- amorphous InGaZnO4, In atom (bonded to 6 O; 3.05 Å from the defect) at interstitial H (charge +1; as a hydroxyl; nearest metals Zn at 2.4 Å, Ga at 2.5 Å, In at 2.8 Å, In at 2.9 Å and Zn at 2.9 Å): DFT (r2SCAN) (remark: not checked against measurements; a learned potential made the glass; includes a lasting rearrangement of the glass; without the cell's charged background, about 0.2 eV higher per unit of positive charge; with the core hole its sign may differ) ΔEB(In 1s, initial state) with respect to the pristine-film In average -0.32 eV, initial-state In 1s core-level binding energy shift relative to the same atom in the defect-free structure -0.06 eV